Computed values

Crystal & Case & Theory & Remark & (+1/0) charge transition level above the VBM of amorphous HfO2 [eV] \\
\hline
O vacancy with added H near the amorphous HfO2/amorphous SiO2 interface & a-HfO2 side of interface 1, d = 0.3 Å & TASK & one site in one model; a metastable level in HSE06; the same calculation in HSE06 missed its lab check & 4.27 \\